## monoclinic SrHfVO5 (#15), (100) slab, top layer O, then O and SrHfVO
r²SCAN+U results
surface energy per unit area: 0.66 J/m^2

## tetragonal BaAg2BiP (#129), (001) slab, top layer half a plane of Bi, then Ag
r²SCAN+rVV10 results
surface energy per unit area: 0.84 J/m^2